Computed values

HSE06-D3(BJ) on r2SCAN+rVV10 geometries predicts that one molecule of NH3 on a freestanding graphene monolayer missing one six-membered ring, with one hydrogen atom on each of the 6 pore-edge atoms (remark: r2SCAN+rVV10 missed its lab check on the few such cases measured; partly strain, at r2SCAN+rVV10's lattice constant) has an energy relative to the free gas (at the transition state for passing through) of 1.86 eV and a barrier to pass through the sheet from its physisorption well of 2.25 eV.